Ba2VSi2O8 (P4bm) by r2SCAN+U and HSE06 → maximum TSM electromechanical coupling k² 13.2 %, highest transverse thin-film piezoelectric coefficient e31,f 0.54 C/m², maximum energy harvesting figure of merit 3.0 GPa
InNi2Zr2Sb (No. 122) by r2SCAN → maximum TSM electromechanical coupling k² 0.0 %, highest transverse thin-film piezoelectric coefficient e31,f 0.10 C/m², maximum energy harvesting figure of merit 0.05 GPa
mullite-type Al5O9B by r2SCAN → maximum TSM electromechanical coupling k² 0.3 %, highest transverse thin-film piezoelectric coefficient e31,f 0.16 C/m², maximum energy harvesting figure of merit 0.4 GPa
VCr4CuSe8 (No. 216) by r2SCAN and HSE06 → maximum TSM electromechanical coupling k² 0.1 %, highest transverse thin-film piezoelectric coefficient e31,f 0.10 C/m², maximum energy harvesting figure of merit 0.07 GPa
NbP2S8 (No. 118) by r2SCAN → maximum TSM electromechanical coupling k² 0.2 %, highest transverse thin-film piezoelectric coefficient e31,f 0.05 C/m², maximum energy harvesting figure of merit 0.05 GPa
Ca2Ba2SbAsO (No. 107) by r2SCAN+rVV10 and r2SCAN → maximum TSM electromechanical coupling k² 0.6 %, highest transverse thin-film piezoelectric coefficient e31,f 0.26 C/m², maximum energy harvesting figure of merit 0.4 GPa
CuSc5Te8 (F-43m) by r2SCAN+rVV10 and r2SCAN → maximum TSM electromechanical coupling k² 0.0 %, highest transverse thin-film piezoelectric coefficient e31,f 0.01 C/m², maximum energy harvesting figure of merit 0 GPa
rhombohedral CsGeBr3 (R3m) by r2SCAN+rVV10 and r2SCAN → maximum TSM electromechanical coupling k² 7.5 %, highest transverse thin-film piezoelectric coefficient e31,f 0.09 C/m², maximum energy harvesting figure of merit 0.07 GPa
VP2O7 (No. 4) by r2SCAN+U and HSE06 → maximum TSM electromechanical coupling k² 2.3 %, highest transverse thin-film piezoelectric coefficient e31,f 0.49 C/m², maximum energy harvesting figure of merit 2.4 GPa
ZnHfN2 (P3m1) by r2SCAN → maximum TSM electromechanical coupling k² 9.2 %, highest transverse thin-film piezoelectric coefficient e31,f 2.79 C/m², maximum energy harvesting figure of merit 20.0 GPa
aluminum titanate (Al2TiO5) (No. 36) by r2SCAN → maximum TSM electromechanical coupling k² 0.7 %, highest transverse thin-film piezoelectric coefficient e31,f 0.80 C/m², maximum energy harvesting figure of merit 4.0 GPa
SrAs (No. 189) by r2SCAN+rVV10 and r2SCAN → maximum TSM electromechanical coupling k² 0.2 %, highest transverse thin-film piezoelectric coefficient e31,f 0.09 C/m², maximum energy harvesting figure of merit 0.1 GPa